Simulation summary

r2SCAN+rVV10 predicts that a sheet of WVTe4 has a density of electronic states g(E) within roughly 0.2 eV on either side of the Fermi level of 0.425 states/eV per atom.
DFT (LDA) predicts that Mo1 Re1 S2 Se2 in P6̄m2, hexagonal ((0001)-plane biaxial strain: +0.8%) has a density of electronic states g(E) within roughly 0.2 eV on either side of the Fermi level of 0.423 states/eV per atom.
DFT-PBE gives Cd1 Hg1 O2 in P4/mmm, tetragonal a density of electronic states g(E) within roughly 0.2 eV on either side of the Fermi level of 0.159 states/eV per atom and an average vF of 3.476 10⁵ m/s.
DFT-PBE predicts that C1 N2 Sn1 Ti2 in P3m1, trigonal has a density of electronic states g(E) within roughly 0.2 eV on either side of the Fermi level of 0.247 states/eV per atom.
PW91 gives Ge1 Pt3 in C2/m, monoclinic (P = 12 GPa) (remark: doubtful) a density of electronic states g(E) within roughly 0.2 eV on either side of the Fermi level of 0.221 states/eV per atom.
WC gives Co1 Fe1 in Cmmm, orthorhombic (P = 8 GPa) a density of electronic states g(E) within roughly 0.2 eV on either side of the Fermi level of 0.959 states/eV per atom, an average vF of 3.546 10⁵ m/s, a spin polarization near EF of -52.80 % and a maximum local spin moment of 2.446 μ_B. Experiment gives Fe0.5Co0.5 (alloy) at ambient pressure an ordered moment of 2.9 μB (for Fe, neutron diffraction).
DFT-PBEsol predicts that Ag in I4/mmm has a density of electronic states g(E) within roughly 0.2 eV on either side of the Fermi level of 0.283 states/eV per atom and an average vF of 13.84 10⁵ m/s.
revPBE gives ThCr2Si2-type BaPd₂As₂ in I4/mmm, tetragonal ((001)-plane biaxial strain: +3.6%) a density of electronic states g(E) within roughly 0.2 eV on either side of the Fermi level of 0.439 states/eV per atom.
DFT (LDA) predicts that CrMn2Sn in Fm-3m (on the lattice of WMn2Sn) (remark: doubtful) has a density of electronic states g(E) within roughly 0.2 eV on either side of the Fermi level of 1.295 states/eV per atom, an average vF of 1.554 10⁵ m/s and a maximum local spin moment of 1.957 μ_B.
SCAN predicts that Ag4 As1 Bi1 Sr1 in R3m, rhombohedral has a density of electronic states g(E) within roughly 0.2 eV on either side of the Fermi level of 0.159 states/eV per atom.
DFT-PBEsol predicts that a sheet of ZnSc2S4 (remark: doubtful) has a density of electronic states g(E) within roughly 0.2 eV on either side of the Fermi level of 0.264 states/eV per atom.
DFT (LDA) predicts that Al1 Fe1 O3 in R3c, rhombohedral (remark: not the ground state) has a density of electronic states g(E) within roughly 0.2 eV on either side of the Fermi level of 0.341 states/eV per atom, a spin polarization near EF of -13.89 % and a maximum local spin moment of 3.666 μ_B.
DFT-PBE predicts that Ge2SeCTe5 in P3m1 (remark: doubtful) has a density of electronic states g(E) within roughly 0.2 eV on either side of the Fermi level of 0.238 states/eV per atom.
DFT-PBE gives B2 TiRh in Pm3̄m, cubic a density of electronic states g(E) within roughly 0.2 eV on either side of the Fermi level of 1.490 states/eV per atom.
vdW-DF-C09 predicts that Ag1 Co1 Si2 in Pmn2₁, orthorhombic (P = 6 GPa) has a density of electronic states g(E) within roughly 0.2 eV on either side of the Fermi level of 0.400 states/eV per atom.
DFT-r2SCAN gives a sheet of PdTiMoSe6 (+2.4% biaxial strain in its plane) a density of electronic states g(E) within roughly 0.2 eV on either side of the Fermi level of 0.254 states/eV per atom.
r2SCAN+rVV10 predicts that a sheet of TaMoTe4 has a density of electronic states g(E) within roughly 0.2 eV on either side of the Fermi level of 0.642 states/eV per atom.
DFT-PBE predicts that N2 O2 V1 Y2 in P6̄m2, hexagonal (P = 2.5 GPa) has a density of electronic states g(E) within roughly 0.2 eV on either side of the Fermi level of 0.446 states/eV per atom, a spin polarization near EF of 83.25 % and a maximum local spin moment of 0.584 μ_B.
DFT-r2SCAN gives Nb1 O4 Ta1 in Cmmm, orthorhombic (P = 5 GPa) a density of electronic states g(E) within roughly 0.2 eV on either side of the Fermi level of 0.440 states/eV per atom.
WC predicts that Ag1 Fe1 in R3̄m, rhombohedral ((101̄0)-plane biaxial strain: -0.8%) has a density of electronic states g(E) within roughly 0.2 eV on either side of the Fermi level of 0.926 states/eV per atom, an average vF of 3.780 10⁵ m/s, a spin polarization near EF of -68.13 % and a maximum local spin moment of 2.886 μ_B.
DFT (LDA) predicts that delta-niobium(III) nitride (remark: doubtful) has a density of electronic states g(E) within roughly 0.2 eV on either side of the Fermi level of 0.420 states/eV per atom.
DFT-r2SCAN gives ZrAl in P4/mmm (+1.6% uniaxial strain along [001], other dimensions held) a density of electronic states g(E) within roughly 0.2 eV on either side of the Fermi level of 0.678 states/eV per atom, an average vF of 5.263 10⁵ m/s, a strain-induced change in total energy of 2.342 meV/atom and an axial stress under uniaxial loading (tensile positive) of 2.316 GPa.
DFT-PBE predicts that WNbCN in P-6m2 (on the lattice of HfNbCN) has a density of electronic states g(E) within roughly 0.2 eV on either side of the Fermi level of 0.497 states/eV per atom and an average vF of 4.588 10⁵ m/s.
DFT-PBEsol predicts that dimolybdenum nitride in I4₁/amd, tetragonal (uniaxial [100] strain of +1.5%) has a density of electronic states g(E) within roughly 0.2 eV on either side of the Fermi level of 0.666 states/eV per atom, a strain-induced change in total energy of 3.679 meV/atom and an axial stress under uniaxial loading (tensile positive) of 7.240 GPa.